Computed values

formula & space group & method & average LO phonon energy [meV] \\
\hline
Cu2In2Te3S & C2 & r2SCAN+rVV10 and r2SCAN & 23 \\